DFT results

| formula | system | functional | remark | result |
|---|---|---|---|---|
| alpha-quartz SiO2 | pair made of a C dopant on a Si site and an As dopant on a Si site, charge 0, spin 1/2, about C1 symmetry, nucleus: O with 1 C at 1.39 Å and 1 Si at 1.66 Å, 3.94 Å from the atom with the most spin | PBEsol on HSE06 geometries | this charge is never the stable one | Fermi contact hyperfine coupling a_iso of ¹⁷O -3.33 MHz; anisotropic ¹⁷O hyperfine coupling constant b (A∥ = a + 2b) -7.65 MHz; oxygen-17 quadrupole coupling constant (QCC) -9.32 MHz; spin density integrated over the atom's Voronoi cell 0.043 electrons |
| ZnO | N dopant on an O site, charge +1, spin 1, about C1 symmetry, nucleus: O with 4 Zn at 1.92 to 2.00 Å, 3.18 Å from the atom with the most spin | r²SCAN on HSE06 geometries | this charge is never the stable one; in a test radical the isotropic part was over 25% off the all-electron value | Fermi contact hyperfine coupling a_iso of ¹⁷O -4.38 MHz; anisotropic ¹⁷O hyperfine coupling constant b (A∥ = a + 2b) -4.58 MHz |